Calculated properties

| formula | case | theory | remark | result |
|---|---|---|---|---|
| O-deficient site (V_O) with added N close to the a-HfO$_2$/a-Al$_2$O$_3$ interface | depth in a-Al$_2$O$_3$ = 0.1 Å, relative to interface 1 | r2SCAN | one site in one model; the glass itself may hold the carrier; the defect moves or rebonds away from this site; includes a wider rearrangement of the stack; an unsure charge correction; its depth differs with its charge; the same calculation in HSE06 missed its lab check | (+4/+2) charge transition level above the VBM of amorphous HfO$_2$ 0.59 eV |
| O-deficient site (V_O) with added H close to the a-HfO$_2$/a-SiO$_2$ interface | depth in a-SiO$_2$ = 0.8 Å, relative to interface 1 | TASK | one site in one model; a metastable level in HSE06; includes a wider rearrangement of the stack; the same calculation in HSE06 missed its lab check | (0/-1) charge transition level above the VBM of amorphous HfO$_2$ 2.62 eV |